First-principles data

An In atom (bonded to 6 O; 3.64 Å from the defect) at interstitial H (charge -1; as a hydroxyl; nearest metals Ga at 2.4 Å, Ga at 2.7 Å, In at 2.7 Å, Ga at 2.8 Å and Ga at 3.1 Å) in In-Ga-Zn oxide (amorphous, 2:1:1 metal atomic ratio) was studied in DFT-r2SCAN (remark: such values missed their lab check, which had only other elements; a learned potential made the glass; the structure isn't a minimum in HSE06; it may ionize in a larger cell; metals trap two of the electrons, and in HSE06 such forms are almost never as stable as charge +1; the sign means little, as η is near 1), where its ¹¹⁵In nuclear quadrupole coupling constant (C_Q) equals -193 MHz and its quadrupolar asymmetry parameter η_Q equals 0.93.